First-principles data

VMo3Rh6 (P2_1/m) | r²SCAN | 3d-projected local density of states at the Fermi level per eV per vanadium atom: 0.87 | 4d-projected local density of states at the Fermi level per eV per molybdenum atom: 0.69 | 4d-projected local density of states at the Fermi level per eV per rhodium atom: 0.53
MgHfPdCu (F-43m) | r²SCAN | 5d-projected local density of states at the Fermi level per eV per hafnium atom: 1.31 | 4d-projected local density of states at the Fermi level per eV per palladium atom: 0.21 | 3d-projected local density of states at the Fermi level per eV per copper atom: 0.15